Calculated properties

PaHIBr (space group R3m)
functional: r2SCAN+rVV10
formation energy from the elements: -1.1 eV atom⁻¹

Y3IrSn2 (space group Pnma)
functional: r²SCAN
formation energy from the elements: -0.9 eV atom⁻¹